Computed values

Compound  Symmetry  Functional  Result
Gd6CoCl10  P-1  r2SCAN+rVV10  volume 27.5 Å³ per atom
orthorhombic Sn1 Te4 U1  Cmc2_1  r2SCAN+rVV10 shifted to the HSE06 gap  refractive index n along [100] at λ = 589 nm 3.71; refractive index n along [010] at λ = 589 nm 3.88; nc(589 nm) 5.52